First-principles data

We ran r²SCAN+rVV10 on a tetragonal P4mm BaTiO3(001) ferroelectric capacitor with Al(001) electrodes under short-circuit boundary conditions (16 cation planes thick, ending in TiO2 below and BaO above, fcc Al strained to fit the film, started as one domain, polarized toward the top interface, polarity named as it started, planes counted from the interface that the polarization points away from) (remark: not checked against measurements; the film split into two opposed domains, so its polarization and field are only means; an electrode reconstructed) and found that its out-of-plane polar cation–anion displacement δz in cation plane 7 is 0.06 Å, its out-of-plane polar cation–anion displacement δz in cation plane 8 is 0.02 Å, its out-of-plane polar cation–anion displacement δz in cation plane 9 is -0.02 Å, its out-of-plane polar cation–anion displacement δz in cation plane 10 is -0.05 Å, its out-of-plane polar cation–anion displacement δz in cation plane 11 is -0.10 Å and its out-of-plane polar cation–anion displacement δz in cation plane 12 is -0.11 Å.

When a short-circuited TiN(111)/AlN(0001)/TiN(111) capacitor with a wurtzite film and Ti-terminated electrodes (8 cation planes thick, rock-salt TiN strained to fit the film, abrupt single-domain model, with 1 N added for each outermost cation at its top interface, polarized toward the top interface, planes counted from the interface that the polarization points away from) is calculated with r²SCAN+rVV10 (remark: not checked against measurements), the out-of-plane polar cation–anion displacement δz in cation plane 7 is 0.60 Å and the out-of-plane polar cation–anion displacement δz in cation plane 8 is 0.60 Å.